SrZr$_2$O$_5$ (P$\bar{6}$2m) / r2SCAN / density ρ: 4.83 g/cc / E$_{hull}$ (compound itself excluded from the hull): 265 meV per atom / E$_{coh}$ per atom: 6.81 eV atom⁻¹
Ra$_4$Bi$_2$O$_9$ (P$\bar{1}$) / r2SCAN / magnetic moment per atom: 0.0 μB per atom
Al$_6$ON$_3$ (C2/m) / r2SCAN / magnetic moment per atom: 0.0 μB per atom
Ti$_2$Pt$_3$Ag (Pmmm) / r2SCAN / mean atomic volume: 16 Å³/atom